Simulation summary

We ran rev-vdW-DF2 on orthorhombic Si₅C₇ (space group Amm2, no. 38) (P = 1 GPa) and found that its a is 6.619 angstrom, its length of lattice vector b is 2.829 angstrom, its lattice parameter c is 16.36 angstrom, its crystal density is 2.433 g/cm3, its average nearest-neighbour interatomic distance is 1.667 angstrom and its smallest first-neighbour distance of carbon is 1.437 angstrom.